DFT results

Compound  Space group  Case  Method  Result
Mg2ScSe3F  P-6m2  ε_biax = +3% in the (0001) plane  PBEsol  calculated direct band gap 1.432 eV
rammelsbergite (nickel diarsenide)  -  ε_biax = +0.8% in the (001) plane  r2SCAN+rVV10  average DOS within approximately ±0.2 eV of the Fermi level 0.365 states/eV per atom
ordered Al0.75Ga0.25As  R3m  -  PBE  cell volume per atom 23.6 Å^3/atom
VHf2AlO8  I-4  -  PBE  average electron effective mass 2.83 m_0
Sc2AsPO8  I-4m2  ε_biax = +1.5% in the (001) plane  PET-OMat-S (machine-learned potential)  E(ε) − E(0) 3.217 meV per atom; average of the two in-plane principal stresses (tension taken as positive) 2.903 GPa
Pb2NCl  R-3m  at 1 GPa  PBEsol  average DOS within approximately ±0.2 eV of the Fermi level 0.125 states/eV per atom
Al5GaP3As3  P3m1  (0001) biaxial strain, ε∥ = +2%, ε⊥ = 0  PBE0@PBE  calculated direct band gap 2.717 eV
Ni2CoRuSi8  Cmmm  (001) biaxial strain, ε∥ = +2.25%, ε⊥ = 0  r2SCAN  average DOS within approximately ±0.4 eV of the Fermi level 0.261 states/eV per atom; E(ε) − E(0) 16.13 meV per atom; average of the two in-plane principal stresses (tension taken as positive) 8.173 GPa